r²SCAN run on Hf2ZrN [P63/mmc] finished: energy of formation = -1.0 eV/atom
r2SCAN+U run on La5Mo2O12 [C2] finished: energy of formation = -3.3 eV/atom
r²SCAN run on La2ZnNiO6 [R-3] finished: energy of formation = -2.5 eV/atom
r2SCANh run on AgAlSnS4 [Imma] finished: energy of formation = -0.7 eV/atom
GGA-PBEsol run on TiCrC2 [R-3m] finished: energy of formation = -0.4 eV/atom
r²SCAN run on Ba5Si8O21 [C2/c] finished: energy of formation = -3.2 eV/atom
r²SCAN run on MgMn2Si2 [I4/mmm] finished: energy of formation = -0.2 eV/atom
r²SCAN run on MoCr4 [I4/m] finished: energy of formation = 0.1 eV/atom
r²SCAN run on Cd2GeSiP4 [I-4] finished: energy of formation = -0.2 eV/atom
r²SCAN run on Sr2MgTeO6 [C2/m] finished: energy of formation = -2.6 eV/atom
revTPSS run on MgAg5 [Cmmm] finished: energy of formation = -0.1 eV/atom
r²SCAN run on ZrZnAl2 [P4/mmm] finished: energy of formation = -0.5 eV/atom